Computed values

| Crystal | Symmetry | Method | Result |
|---|---|---|---|
| tetragonal CaCuSe2 | P4/mmm | PBE | basal-plane ρλ 13.90 10⁻¹⁶ Ω m²; ρλ figure of merit for c-axis transport 683.7 10⁻¹⁶ Ω m² |
| ScNbTe4 | P-6m2 | PBE+D3(BJ) | enthalpy of formation -0.6 eV/atom |